Calculated properties

Formula; Case; Theory; Remark; Segregation energy relative to the same defect in bulk NiSi2 (negative = favourable) [eV]
diffusion of the interstitial O along the coincidence interface of Si-terminated NiSi2(111) with Si-terminated 3C-SiC(111); matched at 9:13 surface cells, rotated by 13.9°, SiC strained by 2.9% and 2.9%; r²SCAN; "this method missed its lab check; an idealized interface"; -2.30
diffusion of the pair of substitutional As and a vacancy on Si sites along the Σ5 (310)[001] symmetric tilt grain boundary in fluorite NiSi2; -; RPBE; not checked against measurements; -0.42